DFT results

| Formula | System | Theory | Result |
|---|---|---|---|
| [Cu(C7H6N2)(OH)] dissolved in water | linear, singlet, ligand bound by 1 ring N, protonated at ring N; ligand, in any protonation state: benzimidazole | B3LYP-D4/C-PCM with 12 explicit outer waters | average Cu–N(ring) bond length 1.880 angstrom; average Cu–OH bond length 1.848 angstrom; number of H-bonds donated by the solute to the outer waters 2; number of solute–outer water hydrogen bonds with the solute as acceptor 2 |
| [Cu(C3H4N2)(OH)(H2O)3]+ (solvent: water) | square pyramidal, doublet, ligand bound by 1 ring N, protonated at ring N; ligand, in any protonation state: pyrazole | B3LYP-D4/C-PCM with 12 explicit outer waters | average Cu–N(ring) bond length 2.002 angstrom; average Cu–OH bond length 1.944 angstrom; average Cu–Ow bond distance 2.137 angstrom; number of H-bonds donated by the solute to the outer waters 7; number of solute–outer water hydrogen bonds with the solute as acceptor 3 |
| [Cu(C2H3N3)2(H2O)]+ (solvent: water) | T-shaped, singlet, ligand bound by 2 ring N, protonated at ring N ×2; ligand, in any protonation state: 1,2,4-triazole | B3LYP-D4/C-PCM with 12 explicit outer waters | average Cu–N(ring) bond length 1.921 angstrom; average Cu–Ow bond distance 2.366 angstrom; number of H-bonds donated by the solute to the outer waters 3; number of solute–outer water hydrogen bonds with the solute as acceptor 2 |
| [Cu(C3H4N2)(OH)] dissolved in water | linear, singlet, ligand bound by 1 ring N, protonated at ring N; ligand, in any protonation state: pyrazole | B3LYP-D4/C-PCM with 12 explicit outer waters | average Cu–N(ring) bond length 1.883 angstrom; average Cu–OH bond length 1.854 angstrom; number of H-bonds donated by the solute to the outer waters 1; number of solute–outer water hydrogen bonds with the solute as acceptor 2 |
| [Cu(C2H4N4)(OH)] dissolved in water | linear, singlet, ligand bound by 1 ring N, protonated at ring N; ligand, in any protonation state: 3-amino-1,2,4-triazole | B3LYP-D4/C-PCM with 12 explicit outer waters | average Cu–N(ring) bond length 1.885 angstrom; average Cu–OH bond length 1.861 angstrom; number of H-bonds donated by the solute to the outer waters 3; number of solute–outer water hydrogen bonds with the solute as acceptor 3 |